Computed values

| formula | symmetry | functional | remark | result |
|---|---|---|---|---|
| NiCuAsO | P4/nmm | r2SCAN meta-GGA | - | volume per atom 15.3 Å³/atom |
| Cd3Hg3Se5Te | P3m1 | r2SCAN0 | - | computed band gap Eg 0.73 eV |
| Ir2Cu5 | R-3m | DFT (PBEsol) | - | volume per atom 12.4 Å³/atom |
| FeCoPtNi | Pmmm | MS2 | doubtful: it includes the strain energy of another functional's geometry | E_f -0.23 eV atom⁻¹ |